{"compound": "bare Au(111)", "system": "ordered monolayer of the thiol C7H8S (R-SH → RS* + ½ H2, R = benzyl), 3.92 molecules per nm², 2 per cell", "method": "rev-vdW-DF2", "remark": "this kind of calculation missed its lab check; without the metal adatoms that real thiolates bind; such tilts were far too large; without the herringbone reconstruction", "average angle between the molecular tails and the surface normal [°]": 35}